Simulation summary

r²SCAN+U predicts that the barium cobalt aluminum oxide BaCo3Al2O7 (Cm) has a crystal density of 4.97 g cm⁻³.
DFT-r2SCAN predicts that the nickel iron vanadium oxide NiFeVO5 (C2/c) has a ΔHf of -1.9 eV atom⁻¹.
DFT-r2SCAN gives the protactinium hafnium sulfide Pa3HfS4 (Pm-3m) a bulk modulus B0 of 148 GPa.
DFT-r2SCAN predicts that the tungsten manganese boride WMnB (P4/m) has a maximum atomic magnetic moment μ_max of 2.61 μ_B, a magnetisation μ0M of 0.00 T, a magnitude of the spin polarization at the Fermi level of 0.0 % and an energy change from FM to the most stable non-FM ordering of -32 meV per magnetic atom.
r²SCAN+U predicts that Ge2MoO6 (P42/mnm) has an average volume per atom of 10 A^3/atom.
DFT-r2SCAN predicts that the silver manganese gallium telluride Ag2MnGaTe4 (Pmn21) has a crystal density of 6.30 g cm⁻³, an energy relative to the most stable decomposition products of 107 meV atom⁻¹, a cohesive energy of 2.84 eV atom⁻¹ and a density of states at the Fermi energy of 0.20 per eV per atom.
HSE06+D3 predicts that the palladium platinum iodide PdPtI4 (R32) has a calculated lowest direct bandgap of 0.57 eV, a bandgap calculated with spin–orbit coupling (SOC) of 0.57 eV, a crystal density of 6.51 g cm⁻³ and an energy relative to the most stable decomposition products of 120 meV atom⁻¹.
r²SCAN+rVV10 predicts that the sodium rhodium arsenide NaRh2As2 (Pnma) has a ΔHf of -0.6 eV atom⁻¹.